Calculated properties

Q: What does PET-MAD-S 1.6 (machine-learned potential) give for the neutral lead vacancy (site 4 of 4) in Pb$_4$SnSeTe$_4$ (space group I4mm, No. 107) (30-atom host supercell, chemical potentials taken from the elemental phases)?
A: The formation enthalpy is 1.2 eV.

Task: estimate the HSE06 hybrid DFT result for cadmium germanium nitride (space group Pna2$_1$, No. 33).
Answer: average volume per atom 13 Å^3/atom

Task: estimate the HSEsol result for indium tantalate(001) surface (space group C2/m, No. 12) (19.9 Å thick layer).
Answer: calculated E$_g$ 3.9 eV

Q: What does DFT (PBEsol) give for manganese aluminum germanide(100) surface (space group Pnma, No. 62) (6.2 Å thick layer) (remark: doubtful: a missing or small moment may come from starting with too little spin, or none)?
A: The electron work function is 4.3 eV.

Task: estimate the r2SCAN meta-GGA result for Rb$_2$AgFeF$_6$ (space group Fm-3m, No. 225) (remark: not the ground state).
Answer: maximum local spin moment 4.230 Bohr magnetons

Task: estimate the HSE06 hybrid DFT result for the (100) surface of MgCdSSe (space group Pmn21) (4.2 Å film).
Answer: surface energy per unit area 0.3 J/m2

Task: estimate the r2SCAN meta-GGA result for a neutral As vacancy (site 3 of 5) in Ga4BAs5 (space group R3m) (70-atom cell, from the pure elements).
Answer: formation enthalpy 3.4 eV

Q: What does HSE06 hybrid DFT give for a neutral native palladium interstitial in CaYPd$_5$Si$_2$ (space group P4/mmm, No. 123) (36 atoms/cell)?
A: The D(E) averaged from about 0.4 eV below to about 0.4 eV above E$_F$ is 0.333 states/eV per atom.